Simulation summary

Compound, Symmetry, System, Theory, Lowest q = 0 optical phonon frequency ν_opt (minus sign if imaginary) [cm⁻¹]
rhombohedral Ca2ZrSnO6, R3m, -, MACE-MPA-0+D3(BJ) (machine-learned potential), -215.9
WS2, -, "sheet, +2% biaxial strain in its plane", PBEsol, 289.6
orthorhombic Nb2S5, Pmm2, -, MACE-MPA-0 (machine-learned potential), -71.36
CuPt-ordered In2PAs, R3m, +1% biaxial strain in the (0001) plane, GFN1-xTB (tight binding), 30.16